Calculated properties

Zr2NbBi (P4/mmm) by r²SCAN -> mean interband ε2 from 800 to 2500 nm 30
iridium ditelluride (C2/m) by r²SCAN -> mean interband ε2 from 800 to 2500 nm 16
Zr2RhGe2 (P4/mbm) by r²SCAN -> mean interband ε2 from 800 to 2500 nm 25
SrZrP2 (R3m) by r²SCAN -> mean interband ε2 from 800 to 2500 nm 13
Ta5AlP2 (I4/mcm) by r²SCAN -> mean interband ε2 from 800 to 2500 nm 38
Au8ZnGe2 (C2/m) by r²SCAN -> mean interband ε2 from 800 to 2500 nm 65
TmZnSn2 (P4/nmm) by r²SCAN -> mean interband ε2 from 800 to 2500 nm 28
HfTi2PtN (P4/mmm) by r²SCAN -> mean interband ε2 from 800 to 2500 nm 28
Sr2Mg6Si3 (P-62m) by r²SCAN -> mean interband ε2 from 800 to 2500 nm 16
TmCo2B2C (I4/mmm) by r²SCAN -> mean interband ε2 from 800 to 2500 nm 34
Nb3BAs (Cmcm) by r²SCAN -> mean interband ε2 from 800 to 2500 nm 43
Pd9CuGa2 (P4/mmm) by r²SCAN -> mean interband ε2 from 800 to 2500 nm 54